Calculated properties

- V_O with added H near the a-SiO2/a-InGaZnO4 interface (model 2), in the amorphous InGaZnO4, 3.2 Å away from interface 1: hybrid DFT (HSE06) (remark: one site in one model; the passivant doesn't stay bonded at the defect) net spin moment (charge state +3) 0.00 μB, length of the H atom's shortest bond, to O (charge state +3) 0.974 Å, intrinsic atomic orbital (IAO) charge of the H atom (charge state +3) 0.41 e